At the HSE06 level, ordered Mg0.25Cd0.5Zn0.25Te (Pmm2, #25) shows an average volume per atom of 33 Å^3/atom.